Calculated properties

With r²SCAN+rVV10, we obtain for KBeBi (space group P63/mmc, No. 194) a net magnetization of 0.0 μB/atom. Calculations on RbCr3O8 (space group C2/m, No. 12) with r2SCAN meta-GGA yield a formation energy of -2.1 eV atom⁻¹. Calculations on LiSrAgTe2 (space group Pnma) with r²SCAN+rVV10 yield a formation energy of -1.1 eV atom⁻¹. Calculations on BaMg5Sb4 (space group I-4m2) with HSEsol yield a volume of 29 Å³/atom. With r2SCAN meta-GGA, we obtain for K3Mo6O16 (space group Pmma) (remark: the magnetic order is undecided) a net magnetization of 0.0 μB/atom. Calculations on BaNiPdP2 (space group P4/nmm) with r2SCAN meta-GGA yield a volume of 20 Å³/atom. With r2SCAN meta-GGA, we obtain for BeB3O5F (space group Pc) a net magnetization of 0.0 μB/atom. Calculations on MoMn (space group Pm-3m, No. 221) with DFT (PBE) yield a bulk modulus of 236 GPa. With r²SCAN+rVV10, we obtain for CsCoFeO4 (space group I-4, No. 82) a D_calc of 3.83 g/cm^3, a decomposition energy ΔE_d (compound minus competing phases) of 65 meV per atom and an E_coh per atom of 4.69 eV atom⁻¹. Calculations on LiLuO2 (space group P3m1, No. 156) with HSE06 hybrid DFT yield a formation energy of -3.0 eV atom⁻¹. Calculations on tetragonal double perovskite Cs2AgAuCl6 with HSEsol yield a net magnetization of 0.0 μB/atom. Calculations on CsOsWO6 (space group Imma, No. 74) with r2SCAN meta-GGA yield a maximum magnetic moment on an individual atom of 1.13 Bohr magnetons, a net magnetization of 0.00 T and an energy change from FM to the most stable non-FM ordering of -119 meV per magnetic atom. With r²SCAN+U, we obtain for BaMn2O(PO4)2 (space group C2, No. 5) a formation energy of -2.6 eV atom⁻¹. Calculations on Ca2BeN2 (space group C2/m, No. 12) with DD-RSH-CAM yield a computed DD-RSH-CAM minimum direct gap minus fundamental gap of 0.02 eV. Calculations on MoF3 (space group Fd-3m, No. 227) with r²SCAN+U yield a D_calc of 3.01 g/cm^3 and a decomposition energy ΔE_d (compound minus competing phases) of 28 meV per atom. In the lab, MoF3 (VF3 type, rhombohedral, R-3c) shows a density of 4.64 g/cm³ (powder, directly observed density, not X-ray). With r²SCANh, we obtain for Li2BeCl4 (space group P-42m, No. 111) a formation energy of -1.9 eV atom⁻¹. As measured, Li2BeCl4 (phase not stated) has a formation enthalpy of -1320 kJ/mol, or -1.9544 eV/atom (298 K).